crystal & case & method & remark & reactive adsorption energy from the gas (negative if exothermic) [eV] \\
\hline
hexafluoroacetylacetone (enol) adsorbed on bare Cu2O(111) & coverage 0.81 per nm², reacted: split into C5HO2F6 (on Cu) and H (on O), 1 O-H bond opened & HSE06-D3//r2SCAN+rVV10 & not checked against measurements; other products may be lower & -1.86 \\
CH$_{2}$ on clean Ge(100)-p(2×2) with buckled dimers & coverage 0.78 per nm², reacted: its C on 2 Ge, inserted into a surface bond, and in the surface 1 Ge-Ge bond opened & HSE06-D3//r2SCAN+rVV10 & the same calculation in r2SCAN+rVV10 missed its lab check; other products may be lower & -4.18 \\
clean amorphous InGaZnO$_{4}$ with adsorbed H$_{2}$S & coverage 0.86 per nm², reacted: split into SH (on Zn) and H (on O), 1 S-H bond opened & rev-vdW-DF2//r2SCAN+rVV10 & not checked against measurements; one small patch, and a learned potential made the glass; other products may be lower & -1.81 \\
SiH3Cl adsorbed on bare α-Al2O3(0001) & coverage 0.73 per nm², reacted: split into SiH3 (on O) and Cl (on Al), 1 Si-Cl bond opened & ωB97M-V//r2SCAN+rVV10 & not checked against measurements; other products may be lower & -2.03 \\